According to r²SCAN with spin–orbit coupling, LaMgCuP2 (P3m1) (remark: The undoped crystal's own electrons and holes change the coefficient by 10 μV/K or more up to 10¹⁸ per cm³ at 600 K and up to 10¹⁹ at 900 K, and the second set's often at heavier doping and lower temperature too. Those values hang on the gap, and on giving electrons and holes the same relaxation time. r2SCAN usually makes a gap too narrow. HSE06 gives these bands a gap of 1.03 eV) has an undoped conductivity σ divided by scattering time τ at 600 K of 0.0097 ×10¹⁸ per Ω m s and an undoped conductivity σ divided by scattering time τ at 900 K of 0.18 ×10¹⁸ per Ω m s. According to r²SCAN with spin–orbit coupling, Cd2BeO3 (Cmc2_1) (remark: The undoped crystal's own electrons and holes change the coefficient by 10 μV/K or more up to 10¹⁸ per cm³ at 900 K, and the second set's often at heavier doping and lower temperature too. Those values hang on the gap, and on giving electrons and holes the same relaxation time. r2SCAN usually makes a gap too narrow. HSE06 gives these bands a gap of 2.15 eV) has an undoped electrical conductivity over relaxation time along the a axis at 900 K of 0.0074 ×10¹⁸ per Ω m s, a b-axis electrical conductivity per relaxation time σ/τ of the undoped material at 900 K of 0.0079 ×10¹⁸ per Ω m s and a c-axis electrical conductivity per relaxation time σ/τ of the undoped material at 900 K of 0.0080 ×10¹⁸ per Ω m s.